Calculated properties

Crystal; Space group; Method; Remark; Static relative permittivity; observed
barium calcium cadmium sulfide (BaCaCdS3); Cmcm; DFT-r2SCAN; -; 13.5; -
ScAlPAs; Cc; DFT-PBEsol; -; 13.6; -
GeSi5; Imm2; DFT-PBEsol; doubtful; 13.9; -
Be2SnSiP4; I-4; DFT-r2SCAN; -; 11.0; -
lithium tin fluoride (Li2SnF6); P-31m; SG4; -; 7.2; -
MgSc2SiO6; R-3; DFT-PBEsol; -; 15.7; -
tin oxide (SnO2); Ibam; r2SCAN+D3(BJ)-ATM; -; 9.1; SnO2 (cassiterite, P42/mnm): static permittivity = 14 (natural mineral grains)
sodium indium gallium selenide (Na2InGaSe4); I-4; r2SCAN+D3(BJ)-ATM; -; 8.3; -